Compound & Symmetry & Case & Theory & Remark & Result \\
\hline
Pd2Au6Al & - & (100) film, about 14 Å thick (on the ordered crystal's own axes), with Cu for the outermost Au & vdW-DF3-opt2 & - & electron work function 5.06 eV \\
ordered In$_{0.875}$Ga$_{0.125}$P & Fmm2 & neutral antisite P on the In sublattice (PIn) (site 2 of 3), 32-atom cell & AM05 & - & theoretical energy gap between occupied and unoccupied states 0.078 eV \\
B$_{4}$Mg & Pnma & Mg-site P (PMg), 1 in 8 & HSE & - & theoretical energy gap between occupied and unoccupied states 0.000 eV \\
Ag$_{3}$SiTe$_{4}$ & I$\bar{4}$2m & - & r²SCAN & - & formation energy -0.09 eV atom⁻¹ \\
AsNaRb$_{2}$ & P6$_{3}$/mmc & (11$\bar{2}$0) facet, 10.8 Å film & HSE & - & electron affinity 2.27 eV \\
TlCdAsBr$_6$ & P312 & - & r²SCAN & - & formation energy -0.88 eV atom⁻¹ \\
Ir$_{2}$PdSc$_{4}$Zn & R$\bar{3}$m & - & HSE12s & - & average DOS within approximately ±0.4 eV of the Fermi level 0.417 states/eV per atom \\
AgInMgSe$_{3}$ & Cm & (010) facet, 4.2 Å film & optB88-vdW & - & electron affinity 3.91 eV \\
MoSSe$_{3}$W & P2$_{1}$/m & - & r²SCAN+D3(BJ) & - & formation energy -0.77 eV atom⁻¹ \\
IrKLi$_{6}$O$_{6}$ & R$\bar{3}$m & neutral antisite Ir on the Li sublattice (IrLi), 28-atom cell, from the pure elements & DFT-LDA & doubtful: it includes the strain energy of another functional's geometry & formation energy 5.04 eV \\
AlGaS$_{2}$Se & Cc & - & GGA-PBEsol & - & polycrystalline transverse sound velocity 2.412 km s⁻¹; Debye temperature from elastic constants 274.5 K \\
SrPd2GaSi & P4/nmm & (100) surface, 4.3 Å film & HSE03 & doubtful: it includes the strain energy of another functional's geometry & surface energy σ 0.89 J/m2 \\
OTi$_{2}$Zn & Cmcm & - & HSE & - & average DOS within approximately ±0.2 eV of the Fermi level 0.487 states/eV per atom \\
sanguite (Cl$_{3}$CuK) & P2$_{1}$/c & (010) facet, 13.7 Å film & vdW-DF2 & not the ground state & ionization energy 5.85 eV \\
BaCl$_{2}$H$_{2}$O$_{7}$ & C2/c & - & AM05 & - & theoretical largest energy gap near the Fermi level 5.465 eV; theoretical energy gap between occupied and unoccupied states 5.465 eV \\
Ca$_{2}$Pt$_{3}$RuSi$_{4}$ & P$\bar{4}$m2 & neutral Pt vacancy (VPt) (5-fold site), 30-atom cell & r²SCAN & - & average DOS within approximately ±0.4 eV of the Fermi level 0.343 states/eV per atom \\
ScTiO & P4/nmm & (110) surface, 8.9 Å film & LDA+U & - & electron work function 3.42 eV \\
Nb$_{2}$O$_{8}$TiZn & P2 & neutral antisite Ti on the Nb sublattice (TiNb) (6-fold site), 24-atom cell, from the pure elements & r²SCAN & - & formation energy 1.30 eV \\
Cu$_{2}$I$_{3}$ & Cc & (010) facet, 12.3 Å film & r²SCAN & - & average nearest-neighbor distance ⟨d$_{NN}$⟩ 2.527 Å; slab thickness between the outermost nuclei 10.66 Å; minimum nearest-neighbour distance 2.470 Å \\
FeCoHfSi2 & I-4m2 & - & PET-OMat-S (machine-learned potential) & - & C$_{44}$ 104.5 GPa; Poisson's ratio ν$_{H}$ in the Hill approximation 0.275; longitudinal sound velocity v$_{l}$ (polycrystalline) 6.118 km s⁻¹; polycrystalline transverse sound velocity 3.408 km s⁻¹; Debye temperature from elastic constants 474.8 K \\
CsAlTe2 & C2/c & - & r²SCAN & - & a-axis lattice constant 8.323 Å; b lattice parameter 13.48 Å; lattice parameter c 6.570 Å; mass density 4.086 g/cm3; average nearest-neighbor distance ⟨d$_{NN}$⟩ 2.976 Å; angle between the a and c axes of the conventional cell 113.7 ° \\
TiCo7Al8 & Fd-3m & far pair & EAM (force field) & - & pair interaction energy (negative = attractive) 0.100 eV \\
Ga$_{2}$InLa$_{4}$ & R$\bar{3}$m & In-site Si (SiIn), 1 in 4 & r²SCAN+SOC & - & energy of substitution -0.13 eV \\
ZrTaCr2O8 & Cmmm & neutral Cr vacancy, 24-atom cell, from the pure elements & r²SCAN & doubtful & formation energy 8.07 eV \\